First-principles data

crystal & space group & method & distance to the next valence band [eV] \\
\hline
SrSiP$_2$ & I-42d & r2SCAN meta-GGA & 1.13 \\
C$_{13}$H$_{13}$N$_5$S & P-1 & r2SCAN+rVV10 & 0.00 \\
Sr5Zr3F22 & P21212 & r2SCAN meta-GGA & 0.00 \\
SrSi(AsO4)2 & C2/m & r2SCAN meta-GGA & 0.14 \\
rubidium indium oxide (Rb$_3$InO$_3$) & C2/m & r2SCAN meta-GGA & 0.00 \\
C$_{44}$H$_{30}$N$_4$ & P-1 & r2SCAN+rVV10 & 0.36 \\
cesium potassium calcium bromide (Cs$_3$K$_3$CaBr$_8$) & R-3m & r2SCAN+rVV10 & 0.00 \\
sodium strontium lanthanum sulfide (NaSr$_2$LaS$_4$) & P2/m & r2SCAN+rVV10 & 0.00 \\